First-principles data

LAK on r²SCAN geometries run on amorphous InGaZnO4 quenched at 270 K/ps, O atom (bonded to 1 In, 1 Ga and 1 Zn; 3.64 Å from the defect) at an O vacancy (charge 0; the missing O was bonded to 2 In and 1 Zn; nearest metals Zn at 1.7 Å, In at 1.9 Å, In at 2.4 Å, Zn at 2.9 Å and Zn at 3.1 Å) (remark: such values missed their lab check; a learned potential made the glass; the sign means little, as η is near 1) finished: ¹⁷O quadrupolar coupling constant C_Q = 4.27 MHz